We ran transition-state theory with Eckart tunneling on ωB97M-V//ωB97X-D3(BJ) on the gas-phase oxidative addition PtCl2(CO)2 + SiHCl3 → PtH(SiCl3)Cl2(CO)2 (remark: this method missed its lab check on rates; may be far slower at low pressure) and found that its log10 k at 100 °C (high-pressure limit, k in cm³ molecule⁻¹ s⁻¹) is -28.9, its log10 k at 200 °C (high-pressure limit, k in cm³ molecule⁻¹ s⁻¹) is -26.0, its log10 k at 300 °C (high-pressure limit, k in cm³ molecule⁻¹ s⁻¹) is -24.0 and its log10 k at 400 °C (high-pressure limit, k in cm³ molecule⁻¹ s⁻¹) is -22.6.
We ran transition-state theory with Eckart tunneling on PBE0-D3(BJ)//ωB97X-D3(BJ) on the gas-phase protolysis Ni(CH2CHCH2)Cp + (CH3)2NNH2 → Ni(CH3N(CH3)NH)Cp + CH3CHCH2 (remark: the same calculation in ωB97M-V missed its lab check on rates) and found that its log10 k at 100 °C (high-pressure limit, k in cm³ molecule⁻¹ s⁻¹) is -24.2, its log10 k at 200 °C (high-pressure limit, k in cm³ molecule⁻¹ s⁻¹) is -22.6, its log10 k at 300 °C (high-pressure limit, k in cm³ molecule⁻¹ s⁻¹) is -21.4 and its log10 k at 400 °C (high-pressure limit, k in cm³ molecule⁻¹ s⁻¹) is -20.6.
We ran transition-state theory with Eckart tunneling on PW6B95-D3(BJ)//ωB97X-D3(BJ) (ωB97X-V for some structures) on the gas-phase ligand exchange Ru(acac)2(CO)2 + Al(CH3)2Cl → Ru(acac)Cl(CO)2 + Al(acac)(CH3)2 (acac: acetylacetonate) (remark: not checked against measurements; overstated, as the saddle lies below the reactants) and found that its log10 k at 100 °C (high-pressure limit, k in cm³ molecule⁻¹ s⁻¹) is -10.1, its log10 k at 200 °C (high-pressure limit, k in cm³ molecule⁻¹ s⁻¹) is -11.3, its log10 k at 300 °C (high-pressure limit, k in cm³ molecule⁻¹ s⁻¹) is -12.0 and its log10 k at 400 °C (high-pressure limit, k in cm³ molecule⁻¹ s⁻¹) is -12.6.
We ran transition-state theory with Eckart tunneling on r2SCAN-D4//ωB97X-D3(BJ) on WO(CH3)3Cl + Al(CH3)3 → WO(CH3)4 + Al(CH3)2Cl (gas-phase ligand exchange) (remark: not checked against measurements; overstated, as the saddle lies below the reactants) and found that its log10 k at 100 °C (high-pressure limit, k in cm³ molecule⁻¹ s⁻¹) is -11.7, its log10 k at 200 °C (high-pressure limit, k in cm³ molecule⁻¹ s⁻¹) is -12.7, its log10 k at 300 °C (high-pressure limit, k in cm³ molecule⁻¹ s⁻¹) is -13.3 and its log10 k at 400 °C (high-pressure limit, k in cm³ molecule⁻¹ s⁻¹) is -13.7.
We ran transition-state theory with Eckart tunneling on ωB97M-V//ωB97X-D3(BJ) on the gas-phase ligand exchange MoH2(EtCp)2 + AlH3 → MoH3(EtCp) + AlH2(EtCp) (remark: not checked against measurements; in ωB97M-V at 300 °C it's limited by the products' separation, so only an upper bound; needs a change of spin, so may be far slower) and found that its common logarithm of the limiting high-pressure second-order rate constant in cm³/(molecule·s) at 100 °C via the triplet pathway is -37.7, its common logarithm of the limiting high-pressure second-order rate constant in cm³/(molecule·s) at 200 °C via the triplet pathway is -30.6, its common logarithm of the limiting high-pressure second-order rate constant in cm³/(molecule·s) at 300 °C via the triplet pathway is -26.0 and its common logarithm of the limiting high-pressure second-order rate constant in cm³/(molecule·s) at 400 °C via the triplet pathway is -22.8.
When the gas-phase abstraction Ga(CH3)3 + F → Ga(CH2)(CH3)2 + HF is calculated with transition-state theory with Eckart tunneling on CCSD(T)//ωB97X-D3(BJ) (remark: this method's rates of abstraction were about tenfold off measurements; in ωB97M-V at 300 °C it's limited by collisions, so only an upper bound; overstated, as the saddle lies below the reactants; the pair may be trapped as a complex; its basis overbinds saddles with such heavy atoms, so the barrier is probably too low), the log10 k at 100 °C (high-pressure limit, k in cm³ molecule⁻¹ s⁻¹) is -9.3, the log10 k at 200 °C (high-pressure limit, k in cm³ molecule⁻¹ s⁻¹) is -9.2, the log10 k at 300 °C (high-pressure limit, k in cm³ molecule⁻¹ s⁻¹) is -9.2 and the log10 k at 400 °C (high-pressure limit, k in cm³ molecule⁻¹ s⁻¹) is -9.1.
We ran transition-state theory with Eckart tunneling on PBE0-D3(BJ)//ωB97X-D3(BJ) on the gas-phase ligand exchange MoH2Cp2 + Al(N(CH3)2)3 → MoH(N(CH3)2)Cp2 + AlH(N(CH3)2)2 (remark: not checked against measurements) and found that its log10 k at 100 °C (high-pressure limit, k in cm³ molecule⁻¹ s⁻¹) is -30.5, its log10 k at 200 °C (high-pressure limit, k in cm³ molecule⁻¹ s⁻¹) is -27.6, its log10 k at 300 °C (high-pressure limit, k in cm³ molecule⁻¹ s⁻¹) is -25.7 and its log10 k at 400 °C (high-pressure limit, k in cm³ molecule⁻¹ s⁻¹) is -24.3.
We ran transition-state theory with Eckart tunneling on PBE0-D3(BJ)//ωB97X-D3(BJ) on the gas-phase ligand exchange TaH2I3 + AlH3 → TaH3I2 + AlH2I (remark: not checked against measurements; in ωB97M-V at 300 °C it's limited by collisions, so only an upper bound; overstated, as the saddle lies below the reactants; the pair may be trapped as a complex) and found that its log10 k at 100 °C (high-pressure limit, k in cm³ molecule⁻¹ s⁻¹) is -9.4, its log10 k at 200 °C (high-pressure limit, k in cm³ molecule⁻¹ s⁻¹) is -9.4, its log10 k at 300 °C (high-pressure limit, k in cm³ molecule⁻¹ s⁻¹) is -9.3 and its log10 k at 400 °C (high-pressure limit, k in cm³ molecule⁻¹ s⁻¹) is -9.3.